formula	space group	case	functional	remark	result
rhombohedral Rh2ZnSn4	#166	Ag_Zn, 1 in every 4 substituted	DFT-PBEsol	-	energy of substitution 0.10 eV
orthorhombic BaPtNiAl5	#44	(100) surface, 10.3 Å thick film	hybrid DFT (HSE06)	doubtful: it includes the strain energy of another functional's geometry	surface energy per unit area 1.32 J/m²